{"compound": "Hf impurity at the fcc-Cu Σ13(320)[001] STGB", "system": "solute concentration at the boundary of 1 atom/0.69 nm²", "method": "RPBE", "remark": "only its sign in r2SCAN was checked against measurements", "Rice-Wang strengthening energy per solute atom (positive = strengthening, negative = embrittling), solute left at its as-cleaved site [eV]": 1.23}